ordered BeCd0.5Zn1.5Se3 (P3m1) by r2SCAN => mh* (harmonic average over directions) 0.547 m_e
ordered Cs0.5Rb0.5AgTe (P-3m1) by PBEsol => mh* (harmonic average over directions) 0.121 m_e, polycrystalline shear modulus in the Voigt-Reuss-Hill approximation 15.36 GPa, VRH-averaged elastic modulus E 38.74 GPa, single-crystal elastic constant C11 69.04 GPa, single-crystal elastic constant C12 31.21 GPa